crystal; system; functional; remark; shift of the vacuum level from the unmodified surface, relative to the potential deep in the slab [eV]
initially bare C-type (bixbyite) Y2O3(111) after 2-for-1 substitution of Cl for O at 3.1 O sites per square nanometer; 1.94 nm² supercell; RPBE//r2SCAN+rVV10; a rebuilt layer, which a real surface needn't reach; 1.49